Simulation summary

Task: estimate the HSE06+rVV10 on r2SCAN+rVV10 geometries result for one Zr atom on free-standing monolayer 1H-MoSe2 with O in place of one Se of the upper face (remark: not checked against measurements; the top is a crossing of two electronic states; a trap on the path costs more to leave; from below, a trap on the path costs more to leave; the highest hop lies on one face, not in the crossing).
Answer: out-of-plane diffusion barrier across the sheet from the top side, from the landing site 1.67 eV and through-sheet diffusion barrier from below, starting at the landing site 0.17 eV

Q: What does r2SCAN+rVV10 give for isolated Sc atom on substrate-free 1H-MoTe2 single layer with a through-thickness Te divacancy, one Te atom missing from each face at the same lateral site (remark: not checked against measurements; a trap on the path costs more to leave; leaving the opening costs more)?
A: The through-sheet diffusion barrier from where the atom lands is 0.84 eV.